Computed values

Crystal  System  Theory  Remark  Activation barrier (from the adsorbed state) [eV]
TiN(100) (clean surface)  reaction Mo(MeCp)(CO)2(NO) → O* + C8H7MoNO2* (Mo(MeCp)(CO)2(NO) = dicarbonyl(methylcyclopentadienyl)(nitrosyl)molybdenum) at a full inhibitor layer of aniline (bound by aniline → C6H6N* + ½ H2; 4.5 per nm²), 1.78 nm² supercell  optB88-vdW//r²SCAN+rVV10  not checked against measurements; from a constrained structure, not a true saddle; its electronic state is in doubt  3.64
amorphous HfO2 surface bearing 6.7 OH groups per nm²  reaction [C6H6N]* + Hf(OiPr)4 → OiPr* + [C6H6N]Hf(OiPr)3 (Hf(OiPr)4 = tetraisopropoxohafnium) at a full inhibitor layer of aniline (bound by aniline + OH* → C6H6N* + H2O; 4.2 per nm²), 1.19 nm² supercell  optB88-vdW//r²SCAN+rVV10  not checked against measurements; crowded by its periodic images; from a constrained structure, not a true saddle; one patch of a glass that a learned potential made  1.72